First-principles data

* ordered NbAs0.25P0.75 (space group Cc), Cc-type order, 38% pairs of dissimilar atoms: PET-MAD-S 1.6 (machine-learned potential) energy difference ΔE with respect to the C2 ordered configuration -5.612 meV per atom
* ordered Hf0.5Zr0.5N (space group C2/m), R-3m atomic arrangement: rev-vdW-DF2 (remark: doubtful: it includes the strain energy of another functional's geometry) energy difference ΔE with respect to the C2 ordered configuration -3.694 meV per atom
* ordered Sn0.5Ge0.5Te (space group C2/m), C2/m atomic arrangement: MACE-MPA-0 (machine-learned potential) energy difference ΔE with respect to the C2 ordered configuration 5.140 meV per atom
* TaNbP2 (space group Imm2): SCAN (remark: doubtful: it includes the strain energy of another functional's geometry) energy difference ΔE with respect to the C2 ordered configuration -0.523 meV per atom
* ScInSi2O7 (space group C2/c): AM05 (remark: doubtful: it includes the strain energy of another functional's geometry) energy difference ΔE with respect to the C2 ordered configuration 0.608 meV per atom
* ordered Mg0.375Zn0.625O (space group Cm): DFT-PBE energy difference ΔE with respect to the C2 ordered configuration 2.225 meV per atom
* Nb3AsP2 (space group Cc): DFT (LDA) energy difference ΔE with respect to the C2 ordered configuration 1.615 meV per atom
* Cd2Sn2AsP3 (space group Fmm2): HSE03 (remark: doubtful: it includes the strain energy of another functional's geometry) energy difference ΔE with respect to the C2 ordered configuration 27.73 meV per atom